First-principles data

crystal & system & method & remark & result \\
\hline
P4$_{2}$/mnm SnO$_{2}$(101) grown on P2$_{1}$/c Bi$_{2}$O$_{3}$(010) & - & r²SCAN+rVV10 & - & W$_{sep}$ 1.08 J/m²; minimum interfacial distance 1.97 Å; interface dipole barrier 1.37 eV \\
Fm$\bar{3}$m Mg$_{2}$Sn(111) contacted by Pm$\bar{3}$m FeNi$_{3}$(111) & - & r²SCAN+rVV10 with HSE06 band edges & this method failed a lab check: a barrier's change between two metals on one substrate & Schottky barrier to the conduction band -0.14 eV; Schottky barrier to the valence band 0.18 eV \\
P4/mmm MnIr(110) grown on I4/mmm TiGa$_{3}$(001) & - & r²SCAN+rVV10 & - & W$_{sep}$ 5.21 J/m²; minimum interfacial distance 2.59 Å; work function of MnIr minus that of TiGa$_{3}$ 0.53 eV \\
MgS$_{1-x}$Te$_{x}$ (x = 0.375)/AlP$_{1-x}$Sb$_{x}$ (x = 0.5) heterojunction, (110) orientation, at the in-plane lattice constant of InP & - & HSE06 + SOC & this method failed a lab check: barrier for electrons & conduction band lineup (AlP$_{0.5}$Sb$_{0.5}$ measured from MgS$_{0.625}$Te$_{0.375}$) -0.218 eV \\
TaAl$_{3}$/ZnS(110) Schottky junction & - & DFT (r2SCAN) & - & interface energy E$_{int}$ 1.02 J/m² \\
I4$_{1}$/a CaZnF$_{4}$(001) contacted by P4$_{2}$/mnm RuO$_{2}$(100) & - & r²SCAN+rVV10 with HSE06 band edges & this method failed a lab check: a barrier's change between two metals on one substrate & Schottky barrier to the conduction band 3.11 eV; Schottky barrier to the valence band 4.72 eV \\
Pmc2$_{1}$ AlGaN$_{2}$(010) grown on Im$\bar{3}$m Mo(100) & - & r²SCAN+rVV10 & this method missed its lab check & film material's bulk static relative permittivity normal to the interface 8.62; bulk ε$_{∞}$,zz of the film material (z along the film normal) 4.74 \\
Pt replacing Ti at the interface between C49-TiSi$_{2}$(010) and Si(001) & 1.69×10¹⁴ atoms/cm² & hybrid DFT (HSE06) & another sort of site lies lower; the contact is strongly strained; an idealized interface; the same calculation in r2SCAN failed its lab check & ΔE vs. main interface site (Si site, atomic layer 1 of Si) -0.48 eV; E(X_Ti, interface) − E(X, main interface site) 0.00 eV; segregation-profile energy at the Ti site in the bulk-like region of C49-TiSi$_{2}$, zero at the main interface site 2.54 eV \\
Pm-3n Nb3Ge(111) on Fm-3m Ni(111) & - & r²SCAN+rVV10 & - & W$_{sep}$ 3.71 J/m²; minimum interfacial distance 2.31 Å; work function of Nb$_{3}$Ge minus that of Ni -1.30 eV \\
P6$_{3}$/mmc Tc(10$\bar{1}$1) grown on I$\bar{4}$2m Cu$_{2}$CdSnS$_{4}$(103) & - & r²SCAN+rVV10 & - & minimum interfacial distance 2.30 Å; interface dipole barrier -0.46 eV \\
Pb(001)/GeO$_{2}$(101) (rutile structure) interface & - & r²SCAN+rVV10 & this method failed a lab check: a work of adhesion's change between two substrates & W$_{sep}$ 0.84 J/m²; W$_{ad}$ (capped at 2γ_metal) 0.84 J/m² \\
Cd0.5625Mg0.4375Se0.6875Te0.3125/AlSb on AlSb(110) & - & HSE06 + SOC & - & valence band lineup (Cd$_{0.5625}$Mg$_{0.4375}$Se$_{0.6875}$Te$_{0.3125}$ measured from AlSb) -1.216 eV; computed band gap of Cd$_{0.5625}$Mg$_{0.4375}$Se$_{0.6875}$Te$_{0.3125}$ 1.863 eV; computed band gap of AlSb 1.543 eV \\
bilayer with Bi$_{2}$Se$_{3}$ on top of GaS & - & r²SCAN+rVV10 with HSE06 band edges & this method failed a lab check: barrier for holes & valence band lineup (GaS measured from Bi$_{2}$Se$_{3}$) -0.513 eV \\
crystalline HfZrC2 on amorphous ZrO2 with 2 O/nm² between them & - & DFT (r2SCAN) & a learned potential made the glass; this method failed its lab check & metal gate effective work function 3.642 eV \\
In$_{x}$Al$_{1-x}$N (x = 0.375)/Al$_{x}$Ga$_{1-x}$N (x = 0.875) heterojunction, (0001) orientation, at the in-plane lattice constant of GaN & - & HSE06 + SOC & - & conduction band lineup (Al$_{0.875}$Ga$_{0.125}$N measured from In$_{0.375}$Al$_{0.625}$N) 1.515 eV; computed band gap of In$_{0.375}$Al$_{0.625}$N 2.795 eV; computed band gap of Al$_{0.875}$Ga$_{0.125}$N 4.799 eV \\
Pm$\bar{3}$m LaPd$_{3}$(100) grown on P$\bar{4}$2$_{1}$m BaSe$_{3}$(100) & - & r²SCAN+rVV10 & this method failed a lab check: work of separation & W$_{sep}$ 2.45 J/m² \\